With DFT-r2SCAN, we obtain for Rh2ZnIn in P4/mmm (+2% biaxial strain in the (110) plane, other dimensions held) a N(E) within ~0.2 eV of EF of 0.331 states/eV per atom, a mean Fermi velocity ⟨vF⟩ of 6.107 10⁵ m/s, an energy relative to the unstrained structure of 14.83 meV/atom and a mean biaxial stress (tension positive) of 7.544 GPa.